DFT results

Task: estimate the SevenNet-l3i5 (machine-learned potential) result for W4Ag (I4/m).
Answer: lowest zone-center optical phonon frequency (negative if imaginary) 112.2 cm-1

Task: estimate the r2SCAN meta-GGA result for Au5AgCo (R3m, #160) (spins antiparallel between neighbouring (0001) planes).
Answer: computed electronic band gap 0.00 eV

Q: What does rVV10 give for C6H12AgN2O8 (P-1, #2)?
A: The formation energy is -0.57 eV/atom.

Task: estimate the r2SCAN+rVV10 result for Si2H2Cl4 (P21/c, #14) (+1% uniaxial strain parallel to [001]) (remark: doubtful).
Answer: CBM effective mass 1.84 m_e

Task: estimate the r2SCAN meta-GGA result for NbHf3O8 (Cmmm, #65) ([010] axis strained by +4.5%, remaining dimensions unchanged).
Answer: N(E) within ~0.4 eV of EF 0.412 states/eV per atom, total energy per atom referenced to zero strain 34.38 meV/atom and uniaxial tensile stress (negative in compression) 22.59 GPa

Task: estimate the HSE06+D3(BJ) result for Bi7SbTe12 (Pm, #6).
Answer: computed electronic band gap 0.90 eV

Q: What does DFT (PBEsol) give for Zn2Sb2O7 (C2/m, #12) (-1.2% uniaxial strain parallel to [001])?
A: The average volume per atom is 14.3 Å3/atom.

Task: estimate the r2SCAN meta-GGA result for delta′-NbN (applied [0001]–[1-100] shear of +3.38%).
Answer: N(E) within ~0.2 eV of EF 0.182 states/eV per atom, mean magnitude of the group velocity on the Fermi surface 4.550 10⁵ m/s, total energy per atom referenced to zero strain 7.908 meV/atom and τ 7.035 GPa

Q: What does MGGAC give for Ni2PdPtMn2 (P4/mmm, #123)?
A: The N(E) within ~0.2 eV of EF is 0.493 states/eV per atom, the spin polarization around the Fermi energy is -39.30 % and the maximum atom-resolved spin moment is 3.924 Bohr magnetons.

Q: What does r2SCAN meta-GGA give for K6SrF8 (R-3, #148)?
A: The CBM effective mass is 0.57 m_e.

Q: What does AM05 give for Ba3As2P (P-62m, #189)?
A: The CBM effective mass is 0.25 m_e.

Q: What does r2SCAN meta-GGA give for Ga7P2As3Sb2 (R3m, #160) (in the In7P2As3Sb2 lattice)?
A: The avg. NN distance rNN is 2.612 angstrom and the avg. NN distance at the Ga site (4 neighbors) is 2.678 angstrom.

Task: estimate the WC result for Zn4AgBa5 (P4/mmm, #123).
Answer: formation energy -0.06 eV/atom

Q: What does MACE-MPA-0 (machine-learned potential) give for IrSn (R-3m)?
A: The polycrystalline shear modulus in the Voigt-Reuss-Hill approximation is 36.43 GPa, the E_Hill is 101.8 GPa, the total-energy difference E − E_P63/mmc is 300.2 meV/atom, the ν (Hill average) is 0.398, the polycrystalline longitudinal sound velocity is 3.874 km/s and the transverse acoustic velocity vT in polycrystalline form is 1.596 km/s.

Task: estimate the evGW@r2SCAN result for PdSBr (C2/m, #12) ((001)-plane biaxial strain: +1.5%).
Answer: computed electronic band gap 1.96 eV

Task: estimate the rVV10 result for NbTaC2 (C2/m, #12).
Answer: N(E) within ~0.4 eV of EF 0.347 states/eV per atom

Task: estimate the DSH result for C6H11F6N2P (P21/c, #14).
Answer: computed lowest direct bandgap 8.606 eV

Q: What does r2SCAN meta-GGA give for Rb2PdF3Cl (Amm2)?
A: The average volume per atom is 22.4 Å3/atom.

Task: estimate the HSE06 hybrid DFT result for Nb2RuIrO8 (Imm2).
Answer: computed electronic band gap 1.39 eV

Task: estimate the OFR2 result for SnAg4La5 (P4/mmm, #123) (in the La5Ag4Al lattice).
Answer: N(E) within ~0.2 eV of EF 1.027 states/eV per atom

Q: What does r2SCANh give for TiCdCu2Se4 (Amm2, #38)?
A: The computed electronic band gap is 0.56 eV.

Task: estimate the r2SCAN meta-GGA result for BaAlTe2F (P4/mmm).
Answer: elastic stiffness coefficient c33 98.37 GPa, elastic stiffness coefficient c44 36.12 GPa, ν (Hill average) 0.229, polycrystalline longitudinal sound velocity 4.218 km/s, transverse acoustic velocity vT in polycrystalline form 2.500 km/s and Debye temperature from elastic constants 278.0 K

Q: What does SCAN give for RuSrTeO6 (P312, #149) ((0001)-plane biaxial strain: -1.5%)?
A: The magnetization M is 0.22 Bohr magnetons per atom.

Q: What does r2SCAN meta-GGA give for Sn2TiO4 (P42/mbc) (+3% uniaxial strain along [110])?
A: The mean transverse normal strain is -0.539 %.

Task: estimate the DFT (PBEsol) result for Ni3Co3Ru (R3m, #160).
Answer: average volume per atom 10.9 Å3/atom

Task: estimate the HSE06+D3 result for montroydite (HgO) (Pnma).
Answer: CBM effective mass 1.32 m_e

Task: estimate the DFT (PBEsol) result for Nb6MoRu (Pmmm).
Answer: average volume per atom 16.6 Å3/atom

Task: estimate the HSE06 hybrid DFT result for Mg2PbHg2Te5 (R3m).
Answer: computed electronic band gap 0.79 eV

Q: What does WC give for AuV (P4/mmm, #123)?
A: The magnetization M is 0.00 Bohr magnetons per atom.

Task: estimate the DFT (PBEsol) result for AlPtCoTi (Pmma, #51).
Answer: formation energy -0.67 eV/atom

Task: estimate the evGW0@r2SCAN result for InScTe3 (Cmc21, #36).
Answer: computed electronic band gap 1.68 eV

Q: What does HSE06+D3 give for GeClF3 (Cmc21) (at 4 GPa)?
A: The lowest zone-center optical phonon frequency (negative if imaginary) is -36.45 cm-1.